Formula & Symmetry & System & Method & Remark & Result \\
\hline
ScAlN2 & C2/m & - & PET-MAD-S 1.6 (machine-learned potential) & - & average volume per atom 11.6 Å^3/atom \\
CsRb3Te2 & P-4m2 & - & PBEsol & without LO-TO splitting & ω_max(Γ) 85 cm⁻¹ \\
LaScPt2Zn & I-4m2 & on the lattice of SrScPt2Zn & r2SCAN+SOC & - & density of states within about 0.2 eV of the Fermi energy 0.689 states/eV per atom \\
Cu3Ir2Pt & P-6m2, hexagonal & +2.25% (0001) biaxial strain & r2SCAN-L & doubtful & strain energy per atom 16.42 meV/atom \\